First-principles data

Crystal & Symmetry & Case & Method & Magnitude of the slip vector [angstrom] \\
\hline
GaP & F$\bar{4}$3m, #216 & slip by 1/2[110] on (001), between atomic planes 1.36 Å apart & r²SCAN & 3.855 \\